Computed values

orthorhombic CdPbGeO<sub>4</sub> in Pmc2<sub>1</sub>, +0.8% (100) biaxial strain by MACE-MPA-0 (machine-learned potential) -> average of the two in-plane principal stresses (tension taken as positive) 3.421 GPa
SrCaO2 in I41/amd, +3% uniaxial strain along [110] by rigid-ion Morse (force field) -> volume 15 Å³/atom
triclinic Sn<sub>2</sub>Ge<sub>7</sub>CSi<sub>2</sub> in P1 by DFT (r2SCAN) -> volume 22 Å³/atom
chalcopyrite ZnSnN<sub>2</sub> in I-42d, +0.5% (001) biaxial strain by M06-SX -> computed VBM–CBM gap 1.6 eV